Relaxed structures from a DFT study of Cu on Si's site at the Si core of the Frank partial of vacancy type in SiC (P63mc)

They can include metastable forms and reference structures, such as a clean host or a free molecule. Learned potentials proposed many of the starting structures, and made any amorphous part.

The defect in the dipole's cell (C360CuSi359, charge -1), relaxed in r2SCAN:
720
Lattice="15.9459 -19.0004 0.0069 16.0182 19.0004 0.1043 0 0 12.3107" pbc="T T T"
Si 19.473 -8.439 0.048
C 14.197 -6.486 0.049
C 21.251 -9.004 0.052
C 19.48 -6.554 0.07
Si 15.984 -5.929 0.067
Si 21.234 -5.871 0.074
C 16.033 -4.06 0.102
C 21.249 -4.011 0.092
C 10.711 -3.703 0.065
Si 17.8 -3.437 0.108
Si 12.552 -3.333 0.101
C 17.88 -1.566 0.146
C 8.991 2.862 0.118
C 19.499 3.425 0.141
Si 21.268 3.992 0.146
Si 16.044 4.053 0.148
C 10.691 5.601 0.114
Si 7.118 5.742 0.065
C 16.015 5.929 0.119
C 21.275 5.868 0.091
Si 12.462 6.371 0.116
Si 17.779 6.568 0.111
C 7.127 7.648 0.064
C 12.47 8.25 0.095
C 17.771 8.464 0.088
Si 10.661 8.677 0.086
Si 15.995 9.076 0.089
C 10.663 10.558 0.066
C 12.695 -1.509 0.183
Si 10.985 -0.87 0.233
Si 16.144 -0.934 0.157
Si 21.343 -0.888 0.152
C 16.135 0.931 0.189
C 21.214 0.896 0.223
Si 14.401 1.549 0.205
Si 19.546 1.546 0.194
C 14.301 3.409 0.159
Si 10.739 3.742 0.152
C 11.047 0.918 0.291
Si 9.227 1.023 0.396
Si 6.353 0.232 1.222
C 4.488 -0.356 1.345
C 7.998 -3.313 1.405
C 2.623 -2.9 1.445
Si 4.453 -2.304 1.418
Si 0.778 0.324 1.428
C 25.096 0.525 1.411
C 16.776 -16.753 1.471
C 18.615 -14.203 1.52
C 13.23 -14.035 1.502
Si 15.028 -13.488 1.514
Si 20.405 -13.522 1.547
C 15.042 -11.57 1.542
C 9.742 -11.081 1.518
Si 13.287 -10.818 1.536
C 7.946 -8.379 1.5
Si 11.514 -8.141 1.538
C 6.164 -5.669 1.476
Si 7.969 -5.22 1.461
C 30.877 -0.304 1.544
Si 27.121 0.566 1.509
C 6.347 2.284 1.478
Si 2.659 2.876 1.47
C 20.4 -11.593 1.574
Si 18.607 -10.999 1.561
C 18.597 -9.101 1.58
C 13.266 -8.926 1.554
C 23.924 -8.755 1.601
Si 16.83 -8.458 1.576
Si 22.118 -8.312 1.596
C 16.844 -6.57 1.602
C 22.117 -6.447 1.61
C 11.52 -6.259 1.555
Si 18.611 -5.94 1.613
Si 13.341 -5.829 1.59
Si 23.864 -5.716 1.6
C 18.648 -4.07 1.64
C 13.4 -3.98 1.636
C 23.841 -3.899 1.597
Si 15.187 -3.416 1.647
Si 20.4 -3.408 1.642
Si 9.818 -3.008 1.607
Si 25.483 -2.964 1.594
C 29.098 -2.931 1.573
Si 24.174 -1.102 1.56
C 27.347 2.533 1.57
Si 29.175 3.029 1.579
Si 8.04 3.305 1.631
C 22.134 3.424 1.64
Si 23.868 3.806 1.572
C 8.03 5.214 1.617
C 23.958 5.669 1.59
Si 25.761 6.019 1.601
Si 9.779 6.093 1.645
Si 20.426 6.504 1.637
C 9.798 7.976 1.627
Si 7.983 8.369 1.605
C 15.125 8.421 1.632
C 20.42 8.394 1.62
Si 23.997 8.728 1.608
Si 13.331 8.939 1.629
Si 18.659 9.076 1.623
C 13.318 10.839 1.608
C 18.641 10.978 1.605
Si 11.509 11.296 1.603
Si 22.202 11.419 1.601
Si 16.858 11.633 1.603
C 11.492 13.211 1.592
C 16.838 13.557 1.584
Si 13.21 14.088 1.584
Si 18.635 14.175 1.577
Si 14.96 16.756 1.559
C 15.283 -1.554 1.693
C 20.498 -1.557 1.686
Si 13.558 -0.915 1.72
Si 18.749 -0.937 1.689
C 18.72 0.925 1.743
Si 16.985 1.559 1.728
C 11.685 3.319 1.703
C 16.909 3.437 1.689
Si 13.419 3.987 1.693
Si 18.664 4.046 1.679
C 13.376 5.839 1.66
C 18.649 5.929 1.653
Si 15.132 6.533 1.654
C 9.952 -1.178 1.801
C 13.575 0.926 1.753
Si 11.836 1.505 1.805
Cu 22.258 1.447 1.85
C 8.765 -0.068 2.044
C 7.281 -0.557 2.609
Si 7.179 -2.507 2.899
Si 3.56 0.305 2.918
C 14.032 -16.688 3.008
Si 15.866 -16.097 3.015
C 15.911 -14.173 3.048
Si 12.384 -13.289 3.047
Si 8.847 -7.843 3.04
C 8.833 -5.943 3.018
Si 5.311 -4.945 3.007
C 5.343 -3 2.967
C 1.71 -0.324 2.956
Si 24.456 1.332 2.983
C 3.582 2.236 2.999
Si 5.402 2.906 3.026
Si 17.71 -13.558 3.062
C 17.716 -11.64 3.093
C 12.388 -11.376 3.072
Si 15.942 -10.969 3.087
Si 21.264 -10.89 3.121
Si 10.641 -10.559 3.061
C 15.935 -9.075 3.108
C 21.252 -9.004 3.13
C 10.602 -8.667 3.071
Si 14.178 -8.363 3.1
Si 19.473 -8.44 3.126
Si 24.798 -8.046 3.141
C 19.48 -6.555 3.148
C 14.196 -6.486 3.126
C 24.797 -6.177 3.14
Si 15.984 -5.929 3.144
Si 10.662 -5.567 3.094
Si 26.514 -5.268 3.136
C 10.71 -3.704 3.143
Si 22.994 -3.339 3.145
C 26.483 -3.339 3.131
Si 28.141 -2.333 3.106
C 23.162 -1.466 3.133
C 28.025 -0.261 3.052
Si 29.942 0.361 3.078
C 24.706 3.133 3.119
Si 26.543 3.345 3.124
C 5.382 4.868 3.079
C 26.608 5.264 3.139
Si 7.118 5.742 3.143
Si 23.081 6.331 3.133
C 7.127 7.648 3.142
C 23.081 8.212 3.145
C 10.663 10.558 3.144
C 21.304 10.851 3.142
C 15.974 10.981 3.146
Si 14.173 11.551 3.143
Si 19.538 11.587 3.14
C 14.143 13.494 3.125
C 19.526 13.51 3.119
Si 15.924 14.188 3.12
C 15.895 16.119 3.099
Si 17.72 16.751 3.086
Si 21.235 -5.874 3.153
C 16.033 -4.061 3.18
C 21.253 -4.016 3.174
Si 17.8 -3.439 3.185
Si 12.552 -3.334 3.179
C 17.88 -1.569 3.222
Si 16.144 -0.936 3.233
Si 21.382 -0.934 3.227
C 8.991 2.862 3.196
C 14.303 3.409 3.236
C 19.525 3.411 3.216
Si 10.739 3.742 3.229
Si 21.296 3.959 3.178
Si 16.047 4.052 3.223
C 10.691 5.601 3.192
C 21.286 5.847 3.179
C 16.016 5.928 3.196
Si 12.462 6.372 3.193
Si 17.78 6.566 3.186
C 12.469 8.25 3.172
C 17.771 8.463 3.165
Si 10.661 8.677 3.163
Si 21.324 8.957 3.153
Si 15.995 9.076 3.166
C 12.695 -1.51 3.26
Si 10.984 -0.87 3.31
C 16.138 0.928 3.262
Si 14.404 1.549 3.28
Si 19.63 1.539 3.263
C 11.046 0.918 3.369
C 21.359 0.839 3.463
Si 9.227 1.023 3.474
Si 6.353 0.232 4.299
C 4.488 -0.356 4.423
C 16.777 -16.753 4.548
Si 7.969 -5.22 4.539
C 7.997 -3.313 4.483
C 2.623 -2.9 4.523
Si 4.453 -2.304 4.495
Si 0.779 0.325 4.504
C 25.259 0.465 4.481
Si 2.66 2.877 4.547
C 18.616 -14.202 4.597
C 13.234 -14.032 4.581
Si 15.031 -13.486 4.592
Si 20.405 -13.522 4.625
C 15.043 -11.568 4.621
C 9.734 -11.088 4.596
Si 18.607 -10.999 4.639
Si 13.288 -10.817 4.615
C 13.267 -8.925 4.632
C 7.946 -8.379 4.578
Si 11.515 -8.14 4.616
C 11.521 -6.259 4.634
C 6.164 -5.669 4.553
C 29.101 -2.931 4.648
Si 24.223 -1.108 4.636
C 30.879 -0.304 4.619
Si 27.179 0.541 4.582
C 6.347 2.284 4.556
C 27.366 2.531 4.65
Si 14.962 16.756 4.635
C 20.401 -11.593 4.651
C 18.597 -9.101 4.658
C 23.925 -8.755 4.68
Si 16.829 -8.459 4.654
Si 22.118 -8.313 4.674
C 16.843 -6.572 4.68
C 22.118 -6.448 4.69
Si 18.61 -5.943 4.69
Si 13.341 -5.829 4.668
Si 23.866 -5.721 4.684
C 18.645 -4.075 4.718
C 13.4 -3.981 4.713
C 23.848 -3.905 4.686
Si 15.187 -3.417 4.724
Si 20.397 -3.419 4.724
Si 9.818 -3.008 4.685
Si 25.493 -2.98 4.678
Si 29.183 3.032 4.659
Si 8.04 3.305 4.708
Si 23.878 3.817 4.672
Si 18.667 4.043 4.749
C 8.029 5.214 4.694
C 23.936 5.662 4.673
C 13.376 5.839 4.736
C 18.65 5.926 4.726
Si 25.755 6.014 4.682
Si 9.779 6.093 4.722
Si 15.132 6.533 4.73
Si 20.426 6.502 4.709
C 9.798 7.976 4.705
Si 7.983 8.368 4.683
C 15.125 8.421 4.709
C 20.42 8.392 4.696
Si 23.994 8.729 4.685
Si 13.331 8.939 4.707
Si 18.659 9.075 4.699
C 13.318 10.839 4.686
C 18.641 10.978 4.682
Si 11.509 11.296 4.68
Si 22.202 11.419 4.678
Si 16.857 11.633 4.681
C 11.492 13.212 4.669
C 16.838 13.557 4.662
Si 13.211 14.088 4.661
Si 18.635 14.175 4.654
C 15.282 -1.554 4.769
C 20.494 -1.575 4.766
Si 13.557 -0.915 4.796
Si 18.751 -0.944 4.762
C 13.575 0.926 4.827
C 18.737 0.923 4.802
Si 16.991 1.558 4.79
C 11.685 3.319 4.779
C 16.913 3.435 4.762
C 22.105 3.351 4.764
Si 13.419 3.987 4.768
C 9.951 -1.178 4.878
Si 11.836 1.505 4.881
Si 22.187 1.502 4.976
C 8.765 -0.068 5.121
C 7.281 -0.557 5.686
C 5.343 -3 6.045
Si 7.179 -2.507 5.977
C 1.71 -0.324 6.034
Si 3.56 0.305 5.995
Si 24.469 1.283 5.967
C 14.038 -16.689 6.087
Si 15.869 -16.097 6.094
C 15.913 -14.172 6.126
Si 17.711 -13.557 6.14
Si 12.382 -13.29 6.124
C 12.386 -11.377 6.149
Si 10.638 -10.562 6.138
C 10.601 -8.67 6.148
Si 8.847 -7.843 6.117
C 8.833 -5.943 6.095
Si 5.311 -4.945 6.084
C 28.056 -0.266 6.134
C 3.583 2.236 6.077
Si 5.402 2.906 6.103
C 17.717 -11.639 6.171
Si 15.943 -10.969 6.165
Si 21.264 -10.89 6.199
C 15.935 -9.075 6.186
C 21.252 -9.004 6.208
Si 14.179 -8.363 6.178
Si 19.473 -8.439 6.204
Si 24.798 -8.048 6.221
C 19.481 -6.554 6.227
C 14.196 -6.486 6.204
C 24.8 -6.179 6.222
Si 15.983 -5.929 6.222
Si 21.237 -5.875 6.232
Si 10.662 -5.567 6.172
Si 26.518 -5.271 6.217
C 10.71 -3.704 6.221
Si 22.989 -3.323 6.22
C 26.492 -3.342 6.213
Si 28.151 -2.333 6.186
C 23.155 -1.429 6.201
Si 29.951 0.358 6.16
C 24.708 3.106 6.188
Si 26.542 3.336 6.199
C 5.382 4.868 6.157
C 26.605 5.259 6.217
Si 7.118 5.742 6.221
Si 23.075 6.336 6.218
C 7.127 7.648 6.22
C 12.47 8.25 6.25
C 23.078 8.213 6.224
C 17.77 8.462 6.241
Si 10.662 8.677 6.241
Si 21.321 8.958 6.23
Si 15.994 9.076 6.243
C 10.664 10.558 6.222
C 21.304 10.852 6.219
C 15.974 10.981 6.224
Si 14.173 11.551 6.221
Si 19.537 11.588 6.217
C 14.143 13.494 6.203
C 19.526 13.51 6.197
Si 15.924 14.189 6.197
C 15.896 16.119 6.177
Si 17.721 16.752 6.164
C 16.032 -4.06 6.257
C 21.255 -4.015 6.254
Si 17.799 -3.439 6.261
Si 12.551 -3.334 6.256
C 17.878 -1.567 6.297
C 12.694 -1.509 6.337
Si 16.142 -0.935 6.308
Si 21.356 -0.917 6.304
C 16.141 0.93 6.331
C 8.99 2.862 6.273
C 14.303 3.409 6.311
C 19.501 3.419 6.303
Si 10.739 3.743 6.306
Si 21.258 3.987 6.288
Si 16.046 4.052 6.297
C 10.691 5.601 6.269
C 16.016 5.928 6.271
C 21.28 5.853 6.256
Si 12.462 6.371 6.271
Si 17.779 6.566 6.261
Si 10.984 -0.87 6.387
C 11.046 0.918 6.444
Si 14.403 1.549 6.352
Si 19.556 1.545 6.367
C 21.284 0.911 6.472
Si 9.226 1.023 6.551
Si 6.352 0.232 7.377
C 4.487 -0.356 7.501
C 25.259 0.46 7.54
C 16.779 -16.753 7.627
C 6.164 -5.669 7.63
Si 7.97 -5.219 7.616
C 7.998 -3.313 7.56
C 2.622 -2.899 7.601
Si 4.452 -2.304 7.573
Si 0.78 0.324 7.584
C 6.347 2.284 7.633
Si 2.66 2.877 7.625
C 18.616 -14.202 7.675
C 13.233 -14.033 7.658
Si 15.03 -13.487 7.669
Si 20.405 -13.522 7.703
C 15.042 -11.569 7.698
C 20.401 -11.593 7.729
C 9.732 -11.09 7.674
Si 18.607 -10.999 7.717
Si 13.286 -10.818 7.692
C 18.598 -9.101 7.736
C 13.266 -8.926 7.71
Si 16.83 -8.458 7.732
C 7.945 -8.379 7.656
Si 11.514 -8.142 7.693
C 11.52 -6.26 7.711
Si 13.341 -5.829 7.745
C 29.104 -2.932 7.729
Si 24.223 -1.102 7.711
C 30.885 -0.304 7.7
Si 27.178 0.536 7.653
C 27.366 2.526 7.725
Si 29.183 3.03 7.735
Si 23.879 3.806 7.739
C 23.934 5.655 7.747
C 11.494 13.21 7.749
C 16.837 13.558 7.74
Si 13.212 14.088 7.74
Si 18.635 14.175 7.732
Si 14.964 16.756 7.715
C 23.925 -8.756 7.758
Si 22.119 -8.313 7.752
C 16.844 -6.57 7.758
C 22.118 -6.449 7.767
Si 18.611 -5.939 7.768
Si 23.864 -5.716 7.76
C 18.646 -4.069 7.795
C 13.399 -3.98 7.791
C 23.843 -3.897 7.759
Si 15.186 -3.416 7.801
Si 20.398 -3.409 7.797
Si 9.818 -3.008 7.763
Si 25.492 -2.977 7.754
C 15.281 -1.553 7.845
C 20.492 -1.552 7.838
Si 18.736 -0.939 7.842
Si 8.04 3.304 7.786
C 16.9 3.438 7.842
C 22.096 3.364 7.838
Si 13.418 3.987 7.845
Si 18.649 4.053 7.835
C 8.03 5.214 7.772
C 13.376 5.839 7.813
C 18.644 5.932 7.805
Si 25.753 6.01 7.759
Si 9.78 6.093 7.8
Si 15.131 6.533 7.807
Si 20.418 6.509 7.791
C 9.799 7.976 7.783
Si 7.983 8.368 7.761
C 15.125 8.421 7.786
C 20.418 8.395 7.773
Si 23.994 8.73 7.764
Si 13.332 8.938 7.784
Si 18.656 9.077 7.776
C 13.319 10.839 7.764
C 18.64 10.978 7.76
Si 11.51 11.295 7.759
Si 22.202 11.42 7.756
Si 16.857 11.634 7.759
Si 13.556 -0.914 7.873
C 13.573 0.927 7.901
C 18.696 0.925 7.891
Si 16.965 1.56 7.875
C 11.684 3.32 7.856
C 9.952 -1.178 7.956
Si 11.835 1.505 7.957
Si 22.164 1.516 8.034
C 8.766 -0.068 8.199
C 7.281 -0.557 8.764
Si 24.465 1.279 9.019
C 5.343 -3 9.123
Si 7.179 -2.507 9.054
C 1.709 -0.324 9.114
Si 3.559 0.305 9.074
C 14.038 -16.689 9.164
Si 15.868 -16.097 9.171
C 15.912 -14.172 9.203
Si 17.711 -13.557 9.218
Si 12.38 -13.293 9.201
C 17.717 -11.639 9.248
C 12.385 -11.379 9.226
Si 15.942 -10.969 9.242
Si 10.637 -10.563 9.216
C 10.601 -8.67 9.225
Si 8.847 -7.843 9.195
C 8.833 -5.943 9.173
Si 10.662 -5.567 9.249
Si 5.311 -4.945 9.162
C 28.049 -0.266 9.213
Si 29.947 0.358 9.238
C 3.583 2.236 9.155
Si 5.402 2.906 9.181
C 5.382 4.868 9.234
Si 17.72 16.752 9.243
Si 21.264 -10.89 9.277
C 15.935 -9.074 9.263
C 21.252 -9.004 9.285
Si 14.179 -8.363 9.255
Si 19.473 -8.438 9.281
Si 24.798 -8.046 9.298
C 19.48 -6.553 9.304
C 14.196 -6.486 9.282
C 24.799 -6.177 9.297
Si 15.983 -5.929 9.3
Si 21.236 -5.872 9.307
Si 26.517 -5.269 9.294
C 16.031 -4.06 9.334
C 21.253 -4.011 9.326
C 10.711 -3.703 9.298
Si 17.797 -3.438 9.34
Si 12.552 -3.333 9.334
Si 22.987 -3.319 9.297
C 26.488 -3.34 9.29
Si 28.148 -2.332 9.264
C 23.151 -1.424 9.276
C 24.698 3.099 9.257
Si 26.538 3.33 9.272
C 26.602 5.255 9.293
C 10.692 5.601 9.347
Si 7.118 5.742 9.299
C 16.013 5.93 9.35
C 21.276 5.859 9.331
Si 23.073 6.336 9.296
Si 12.463 6.371 9.349
Si 17.775 6.57 9.342
C 7.127 7.648 9.297
C 23.077 8.213 9.301
C 12.47 8.25 9.328
C 17.769 8.465 9.319
Si 10.662 8.677 9.319
Si 21.321 8.961 9.308
Si 15.993 9.077 9.321
C 10.663 10.558 9.3
C 21.304 10.853 9.296
C 15.973 10.982 9.302
Si 14.173 11.552 9.299
Si 19.537 11.588 9.295
C 14.143 13.495 9.282
C 19.526 13.51 9.275
Si 15.924 14.189 9.276
C 15.896 16.12 9.257
C 17.872 -1.568 9.376
C 12.696 -1.508 9.415
Si 16.137 -0.934 9.387
Si 21.352 -0.911 9.386
C 16.121 0.93 9.412
Si 14.393 1.55 9.432
Si 19.537 1.549 9.442
C 8.991 2.862 9.351
C 14.297 3.409 9.39
C 19.493 3.424 9.377
Si 10.739 3.742 9.384
Si 21.25 3.993 9.371
Si 16.039 4.055 9.379
Si 10.985 -0.87 9.465
C 11.048 0.919 9.523
C 21.27 0.918 9.516
Si 9.228 1.023 9.629
Si 6.353 0.232 10.455
C 7.998 -3.313 10.638
C 4.488 -0.356 10.579
C 25.24 0.467 10.618
C 16.776 -16.753 10.705
C 13.233 -14.034 10.734
Si 15.029 -13.487 10.746
C 7.945 -8.379 10.733
C 6.164 -5.669 10.708
Si 7.97 -5.219 10.694
C 2.623 -2.899 10.679
Si 4.453 -2.304 10.651
Si 0.776 0.325 10.664
Si 27.159 0.538 10.729
C 6.348 2.284 10.711
Si 2.659 2.876 10.703
C 18.615 -14.203 10.753
Si 20.405 -13.522 10.78
C 15.042 -11.569 10.775
C 20.4 -11.593 10.807
C 9.733 -11.09 10.752
Si 18.607 -10.999 10.794
Si 13.287 -10.818 10.769
C 18.597 -9.101 10.813
C 13.266 -8.926 10.787
C 23.924 -8.755 10.834
Si 16.829 -8.458 10.809
Si 22.118 -8.312 10.829
Si 11.515 -8.14 10.77
C 16.843 -6.57 10.835
C 22.117 -6.446 10.844
C 11.521 -6.259 10.788
Si 18.61 -5.94 10.845
Si 13.341 -5.828 10.823
Si 23.863 -5.716 10.835
C 23.841 -3.898 10.834
Si 9.818 -3.008 10.841
Si 25.486 -2.974 10.83
C 29.099 -2.929 10.809
Si 24.213 -1.1 10.792
C 30.874 -0.304 10.782
C 27.363 2.526 10.8
Si 29.18 3.029 10.81
Si 23.87 3.809 10.811
C 23.933 5.659 10.821
Si 25.752 6.01 10.837
Si 7.983 8.368 10.838
C 20.417 8.4 10.849
Si 23.994 8.729 10.842
C 13.318 10.839 10.841
C 18.64 10.98 10.838
Si 11.509 11.296 10.837
Si 22.202 11.419 10.834
Si 16.857 11.634 10.837
C 11.492 13.212 10.826
C 16.837 13.558 10.818
Si 13.21 14.089 10.819
Si 18.635 14.175 10.81
Si 14.96 16.756 10.794
C 18.644 -4.071 10.872
C 13.4 -3.98 10.869
Si 15.187 -3.416 10.88
Si 20.395 -3.409 10.871
C 15.282 -1.553 10.927
C 20.485 -1.561 10.908
Si 18.737 -0.934 10.919
Si 8.04 3.304 10.864
C 11.684 3.319 10.936
C 16.898 3.44 10.92
C 22.089 3.371 10.904
Si 13.418 3.987 10.926
Si 18.65 4.054 10.918
C 8.03 5.214 10.85
C 13.376 5.839 10.893
C 18.643 5.935 10.882
Si 9.78 6.093 10.878
Si 15.132 6.534 10.887
Si 20.418 6.515 10.87
C 9.798 7.976 10.86
C 15.125 8.422 10.865
Si 13.331 8.939 10.863
Si 18.656 9.079 10.855
C 9.953 -1.178 11.034
Si 13.557 -0.914 10.953
C 13.574 0.927 10.985
C 18.676 0.929 10.959
Si 11.835 1.505 11.038
Si 16.957 1.561 10.95
Si 22.129 1.525 11.113
C 8.766 -0.068 11.277
C 7.282 -0.557 11.842
Si 7.179 -2.507 12.132
Si 24.406 1.31 12.071
C 14.03 -16.689 12.243
Si 15.865 -16.098 12.249
Si 5.311 -4.945 12.24
C 5.343 -3 12.2
C 1.709 -0.324 12.19
Si 3.56 0.305 12.151
C 3.582 2.236 12.233
C 15.911 -14.173 12.281
Si 17.71 -13.558 12.295
Si 12.381 -13.291 12.277
C 17.716 -11.64 12.326
C 12.387 -11.377 12.303
Si 15.942 -10.97 12.32
Si 10.64 -10.56 12.293
C 15.935 -9.075 12.341
C 10.602 -8.668 12.302
Si 14.178 -8.363 12.333
Si 8.847 -7.843 12.272
C 8.833 -5.943 12.25
Si 10.662 -5.567 12.327
Si 28.137 -2.333 12.344
C 23.137 -1.434 12.347
C 28.008 -0.262 12.301
Si 29.935 0.361 12.321
Si 5.402 2.906 12.259
C 24.704 3.115 12.319
Si 26.532 3.337 12.34
C 5.382 4.868 12.312
C 15.895 16.119 12.334
Si 17.72 16.751 12.32
Si 21.264 -10.89 12.354
Si 24.798 -8.046 12.374
C 24.798 -6.178 12.372
Si 26.514 -5.269 12.371
Si 22.981 -3.318 12.37
C 26.483 -3.341 12.367
C 26.606 5.259 12.369
Si 23.077 6.333 12.378
C 23.08 8.213 12.379
Si 21.322 8.957 12.387
C 21.304 10.851 12.375
C 15.973 10.982 12.379
Si 14.173 11.551 12.376
Si 19.538 11.588 12.373
C 14.143 13.495 12.359
C 19.526 13.51 12.353
Si 15.924 14.189 12.354
